Calculated properties

We ran transition-state theory on rev-vdW-DF2//r²SCAN+rVV10 on the reaction N-H* + MoO2(acac)2 → N-MoO2(acac)* + Hacac (MoO2(acac)2 = bis(acetylacetonato)dioxomolybdenum) on AlN(0001), with NH2 on three in four of the top Al atoms and NH3 on the rest (1.00 nm² cell, gas at 10 Pa) (remark: this method missed its lab check on sticking probabilities; a higher saddle may lie on the way; an unconfirmed saddle; an upper limit; crowded by its periodic images; from a constrained structure, not a true saddle; other bonds change too; the polar slab has an unscreened field) and found that its log10 of the net rate per site in s⁻¹ at 150 °C, for this reaction in the absence of competing ones is -15.7, its log10 of the net rate per site in s⁻¹ at 250 °C, for this reaction in the absence of competing ones is -13.4, its log10 of the net rate per site in s⁻¹ at 350 °C, for this reaction in the absence of competing ones is -11.8 and its log10 of the net rate per site in s⁻¹ at 450 °C, for this reaction in the absence of competing ones is -10.6.
We ran transition-state theory on HSE06-D3(BJ)//r²SCAN+rVV10 on the reaction N-[C6H12BO2]* + MoCl5 → N-MoCl4* + [C6H12BO2]Cl at a full inhibitor layer of pinacolborane (bound by HBpin + H* → BC6H12O2* + H2; 1.7 per nm²), less one molecule per cell, on a-Si3N4 with an areal density of 4.3 per nm² for NH2 and 4.3 per nm² for NH (at a gas pressure of 10 Pa, in a 1.16 nm² simulation cell) (remark: not checked against measurements; its edge-sharing tetrahedra may be unusually reactive; one patch of a glass that a learned potential made; the slab has a lower form; with estimated vibrations) and found that its log10 of the net rate per site in s⁻¹ at 250 °C, for this reaction in the absence of competing ones is -19.4, its log10 of the net rate per site in s⁻¹ at 400 °C, for this reaction in the absence of competing ones is -15.5 and its log10 of the net rate per site in s⁻¹ at 550 °C, for this reaction in the absence of competing ones is -13.1.
We ran transition-state theory on optB88-vdW//r²SCAN+rVV10 on the reaction O-H* + AlMe2(OiPr) → O-AlMe2* + iPrOH (AlMe2(OiPr) = isopropoxodimethylaluminium) on Cu2O(100) with 5.6 bridging OH per nm² (a model of copper's native oxide) (1.43 nm² cell, gas at 10 Pa) (remark: r2SCAN+rVV10 missed its lab check on sticking probabilities; includes a rearrangement of the surface) and found that its log10 of the net rate per site in s⁻¹ at 150 °C, for this reaction in the absence of competing ones is 4.4, its log10 of the net rate per site in s⁻¹ at 250 °C, for this reaction in the absence of competing ones is 4.3, its log10 of the net rate per site in s⁻¹ at 350 °C, for this reaction in the absence of competing ones is 4.3 and its log10 of the net rate per site in s⁻¹ at 450 °C, for this reaction in the absence of competing ones is 4.3.
We ran transition-state theory on rev-vdW-DF2//r²SCAN+rVV10 on the reaction Ru(tmm)(CO)3 → C7H5O3Ru* + H* (by C-H scission; Ru(tmm)(CO)3 = tricarbonyl(trimethylenemethane)ruthenium) at a full inhibitor layer of ethanol (bound by EtOH → C2H5O* + ½ H2; 5.4 per nm²) on bare Co(0001) (1.47 nm² cell, gas at 10 Pa) (remark: not checked against measurements; an unconfirmed saddle; assumes that the H is carried off; the inhibitors move aside, over an unknown barrier; with estimated vibrations) and found that its log10 of the net rate per site in s⁻¹ at 150 °C, for this reaction in the absence of competing ones is -15.2, its log10 of the net rate per site in s⁻¹ at 250 °C, for this reaction in the absence of competing ones is -12.6 and its log10 of the net rate per site in s⁻¹ at 350 °C, for this reaction in the absence of competing ones is -10.8.
We ran transition-state theory on r²SCAN+rVV10 on the reaction Si(nBu)(OH)3 → Si(nBu)(OH)2* + OH* (Si(nBu)(OH)3 = butyltrihydroxysilane) on a-HfO2 with an OH site density of 6.7 sites/nm² (at a gas pressure of 10 Pa, in a 1.19 nm² simulation cell) (remark: this method missed its lab check on sticking probabilities; one patch of a glass that a learned potential made; other bonds change too; the product can fall back, so it assumes a further step that takes 1 s; with estimated vibrations) and found that its log10 of the net rate per site in s⁻¹ at 150 °C, for this reaction in the absence of competing ones is -8.5, its log10 of the net rate per site in s⁻¹ at 250 °C, for this reaction in the absence of competing ones is -6.9, its log10 of the net rate per site in s⁻¹ at 350 °C, for this reaction in the absence of competing ones is -6.9 and its log10 of the net rate per site in s⁻¹ at 450 °C, for this reaction in the absence of competing ones is -8.2.
When the reaction HfCl4 → HfCl3* + Cl* at a full inhibitor layer of pyridine (bound by pyridine → pyridine*; 2.5 per nm²), less one molecule per cell, on bare Ru(0001) surface (at a gas pressure of 10 Pa, in a 1.57 nm² simulation cell) is calculated with transition-state theory on rev-vdW-DF2//r²SCAN+rVV10 (remark: not checked against measurements; an unconfirmed saddle; the inhibitors move aside, over an unknown barrier; the product can fall back, so it assumes a further step that takes 1 s; with estimated vibrations), the log10 of the net rate per site in s⁻¹ at 150 °C, for this reaction in the absence of competing ones is 0.3, the log10 of the net rate per site in s⁻¹ at 250 °C, for this reaction in the absence of competing ones is 0.3 and the log10 of the net rate per site in s⁻¹ at 350 °C, for this reaction in the absence of competing ones is 0.4.
When the reaction MoO2Cl2 → MoO2Cl* + Cl* at a full inhibitor layer of 1-hexyne (bound by BuCCH → C6H9* + ½ H2; 5.9 per nm²), less one molecule per cell, on bare Mo(110) surface (at a gas pressure of 10 Pa, in a 1.54 nm² simulation cell) is calculated with transition-state theory on rev-vdW-DF2//r²SCAN+rVV10 (remark: not checked against measurements; from a constrained structure, not a true saddle; the rate leaves out the wait in a deeper state, so may be far too fast; the top may be a constrained point on the way into the layer; with estimated vibrations), the log10 of the net rate per site in s⁻¹ at 250 °C, for this reaction in the absence of competing ones is -2.8, the log10 of the net rate per site in s⁻¹ at 400 °C, for this reaction in the absence of competing ones is -2.3 and the log10 of the net rate per site in s⁻¹ at 550 °C, for this reaction in the absence of competing ones is -1.9.
We ran transition-state theory on HSE06-D3(BJ)//r²SCAN+rVV10 on the reaction O-H* + HfCpCl3 → O-Hf(C5H5)Cl2* + HCl (HfCpCl3 = trichloro(cyclopentadienyl)hafnium) on amorphous SiO2 with 4.1 OH per nm² (1.45 nm² cell, gas at 10 Pa) (remark: r2SCAN+rVV10 missed its lab check on sticking probabilities; a lower path may exist; one patch of a glass that a learned potential made; the slab has a lower form) and found that its log10 of the net rate per site in s⁻¹ at 150 °C, for this reaction in the absence of competing ones is 3.8, its log10 of the net rate per site in s⁻¹ at 250 °C, for this reaction in the absence of competing ones is 2.7, its log10 of the net rate per site in s⁻¹ at 350 °C, for this reaction in the absence of competing ones is 1.9 and its log10 of the net rate per site in s⁻¹ at 450 °C, for this reaction in the absence of competing ones is 1.4.
When the reaction phenol → OPh* + H* (by O-H scission) on bare Cu(111) (0.88 nm² cell, gas at 10 Pa) is calculated with transition-state theory on optB88-vdW//r²SCAN+rVV10 (remark: r2SCAN+rVV10 missed its lab check on sticking probabilities; assumes that the H is carried off), the log10 of the net rate per site in s⁻¹ at 150 °C, for this reaction in the absence of competing ones is -1.5, the log10 of the net rate per site in s⁻¹ at 250 °C, for this reaction in the absence of competing ones is -1.3, the log10 of the net rate per site in s⁻¹ at 350 °C, for this reaction in the absence of competing ones is -1.1 and the log10 of the net rate per site in s⁻¹ at 450 °C, for this reaction in the absence of competing ones is -0.9.
When the reaction Mo(cht)(CO)3 → Mo(cht)(CO)2* + CO* (Mo(cht)(CO)3 = tricarbonyl(cycloheptatriene)molybdenum) at a full inhibitor layer of trimethoxy(propyl)silane (bound by Si(nPr)(OMe)3 → SiC5H13O2* + CH2O* + ½ H2; 2.0 per nm²) on bare W(110) surface (at a gas pressure of 10 Pa, in a 1.48 nm² simulation cell) is calculated with transition-state theory on optB88-vdW//r²SCAN+rVV10 (remark: not checked against measurements; from a constrained structure, not a true saddle; the inhibitors move aside, over an unknown barrier; the product can fall back, so it assumes a further step that takes 1 s; with estimated vibrations), the log10 of the net rate per site in s⁻¹ at 150 °C, for this reaction in the absence of competing ones is -7.0, the log10 of the net rate per site in s⁻¹ at 250 °C, for this reaction in the absence of competing ones is -7.8 and the log10 of the net rate per site in s⁻¹ at 350 °C, for this reaction in the absence of competing ones is -9.4.
When the reaction O-H* + Ru(EtCp)2 → O-Ru(EtCp)* + EtCpH (Ru(EtCp)2 = bis(ethylcyclopentadienyl)ruthenium) at a full inhibitor layer of acetylacetone (enol) (bound by Hacac + OH* → C5H7O2* + H2O; 3.0 per nm²) on hydroxylated monoclinic ZrO2(-111), with 4.5 bridging OH per nm² (1.33 nm² cell, gas at 10 Pa) is calculated with transition-state theory on rev-vdW-DF2//r²SCAN+rVV10 (remark: not checked against measurements; from a constrained structure, not a true saddle; the final products' energy is unknown; with estimated vibrations), the log10 of the net rate per site in s⁻¹ at 150 °C, for this reaction in the absence of competing ones is -61.1, the log10 of the net rate per site in s⁻¹ at 250 °C, for this reaction in the absence of competing ones is -49.8 and the log10 of the net rate per site in s⁻¹ at 350 °C, for this reaction in the absence of competing ones is -42.1.
When the reaction RuO4 → RuO3* + O* at a full inhibitor layer of 1,2,4-triazole (bound by triazole → C2H2N3* + ½ H2; 5.6 per nm²) on bare (100) face of TiN (at a gas pressure of 10 Pa, in a 1.78 nm² simulation cell) is calculated with transition-state theory on rev-vdW-DF2//r²SCAN+rVV10 (remark: not checked against measurements; from a constrained structure, not a true saddle; the top may be a constrained point on the way into the layer; with estimated vibrations), the log10 of the net rate per site in s⁻¹ at 150 °C, for this reaction in the absence of competing ones is -15.8, the log10 of the net rate per site in s⁻¹ at 250 °C, for this reaction in the absence of competing ones is -12.6 and the log10 of the net rate per site in s⁻¹ at 350 °C, for this reaction in the absence of competing ones is -10.5.
When the reaction Cl* + B2H6 → H* + B2H5Cl on Si0.5Ge0.5(100)-(2×1), with one Cl on each dimer atom (1.22 nm² cell, gas at 10 Pa) is calculated with transition-state theory on r²SCAN+rVV10 (remark: this method missed its lab check on sticking probabilities; a lower path may exist; one random arrangement of the alloy), the log10 of the net rate per site in s⁻¹ at 150 °C, for this reaction in the absence of competing ones is -17.1, the log10 of the net rate per site in s⁻¹ at 250 °C, for this reaction in the absence of competing ones is -13.6, the log10 of the net rate per site in s⁻¹ at 350 °C, for this reaction in the absence of competing ones is -11.2 and the log10 of the net rate per site in s⁻¹ at 450 °C, for this reaction in the absence of competing ones is -9.4.
When the reaction [C8H17S]* + MoCl5 → Cl* + [C8H17S]MoCl4 at a full inhibitor layer of 1-octanethiol (bound by OctSH + OH* → C8H17S* + H2O; 4.5 per nm²), less one molecule per cell, on a-Al2O3 with an OH site density of 7.2 sites/nm² (at a gas pressure of 10 Pa, in a 1.11 nm² simulation cell) is calculated with transition-state theory on optB88-vdW//r²SCAN+rVV10 (remark: not checked against measurements; from a constrained structure, not a true saddle; in the adsorbed product the ligand only bridges to the surface; one patch of a glass that a learned potential made; the slab has a lower form; the true top may be higher; with estimated vibrations), the log10 of the net rate per site in s⁻¹ at 250 °C, for this reaction in the absence of competing ones is 2.7, the log10 of the net rate per site in s⁻¹ at 400 °C, for this reaction in the absence of competing ones is 1.6 and the log10 of the net rate per site in s⁻¹ at 550 °C, for this reaction in the absence of competing ones is 0.9.
When the reaction HfCl4 → HfCl3* + Cl* at a full inhibitor layer of ethanol (bound by EtOH → C2H5O* + H*; 5.1 per nm²), less one molecule per cell, on clean C54-TiSi2(001) surface (at a gas pressure of 10 Pa, in a 1.57 nm² simulation cell) is calculated with transition-state theory on r²SCAN+rVV10 (remark: not checked against measurements; from a constrained structure, not a true saddle; the inhibitors move aside, over an unknown barrier; the product can fall back, so it assumes a further step that takes 1 s; the slab has a lower form; with estimated vibrations), the log10 of the net rate per site in s⁻¹ at 150 °C, for this reaction in the absence of competing ones is -0.3, the log10 of the net rate per site in s⁻¹ at 250 °C, for this reaction in the absence of competing ones is -2.9 and the log10 of the net rate per site in s⁻¹ at 350 °C, for this reaction in the absence of competing ones is -4.6.
When the reaction Si-H* + SiH3Cl → Si-SiH3* + HCl on Si(110), with one H on each top Si atom (1.25 nm² cell, gas at 10 Pa) is calculated with transition-state theory on r²SCAN+rVV10 (remark: this method missed its lab check on sticking probabilities; with estimated vibrations), the log10 of the net rate per site in s⁻¹ at 150 °C, for this reaction in the absence of competing ones is -24.0, the log10 of the net rate per site in s⁻¹ at 250 °C, for this reaction in the absence of competing ones is -19.3, the log10 of the net rate per site in s⁻¹ at 350 °C, for this reaction in the absence of competing ones is -16.0 and the log10 of the net rate per site in s⁻¹ at 450 °C, for this reaction in the absence of competing ones is -13.6.
When the reaction MoCl5 → MoCl4* + Cl* (with one of the surface's O pulled off it and onto the Mo) on a-TiO2 with an OH site density of 4.1 sites/nm² (at a gas pressure of 10 Pa, in a 1.46 nm² simulation cell) is calculated with transition-state theory on rev-vdW-DF2//r²SCAN+rVV10 (remark: this method missed its lab check on sticking probabilities; a higher saddle may lie on the way; includes a surface proton's move; one patch of a glass that a learned potential made; other bonds change too; the product can fall back, so it assumes a further step that takes 1 s), the log10 of the net rate per site in s⁻¹ at 150 °C, for this reaction in the absence of competing ones is 4.2, the log10 of the net rate per site in s⁻¹ at 250 °C, for this reaction in the absence of competing ones is 2.2, the log10 of the net rate per site in s⁻¹ at 350 °C, for this reaction in the absence of competing ones is -0.4 and the log10 of the net rate per site in s⁻¹ at 450 °C, for this reaction in the absence of competing ones is -2.3.
When the reaction O-H* + RuCpEt(CO)2 → O-Ru(C5H5)(CO)2* + C2H6 (RuCpEt(CO)2 = dicarbonyl(cyclopentadienyl)(ethyl)ruthenium) on amorphous WO3 with 4.1 OH per nm² (a model of tungsten's native oxide) (1.46 nm² cell, gas at 10 Pa) is calculated with transition-state theory on r²SCAN+rVV10 (remark: this method missed its lab check on sticking probabilities; a lower path may exist; one patch of a glass that a learned potential made), the log10 of the net rate per site in s⁻¹ at 150 °C, for this reaction in the absence of competing ones is 0.0, the log10 of the net rate per site in s⁻¹ at 250 °C, for this reaction in the absence of competing ones is -0.2, the log10 of the net rate per site in s⁻¹ at 350 °C, for this reaction in the absence of competing ones is -0.3 and the log10 of the net rate per site in s⁻¹ at 450 °C, for this reaction in the absence of competing ones is -0.4.